DFT results

ordered Cs0.25Li0.75Ge in No. 215 by HSE06 => theoretical smallest valence-to-conduction band separation at the same k-point 2.25 eV, theoretical fundamental gap including spin–orbit effects 2.03 eV
GeV2S7 in No. 1 by r2SCAN+rVV10 (remark: the magnetic order is undecided) => maximum local magnetic moment 0.94 μB, magnetisation μ0M 0.10 T, magnitude of the spin polarisation P at the Fermi energy 10 %, E(lowest non-FM order) − E(FM) 0.0 meV per magnetic atom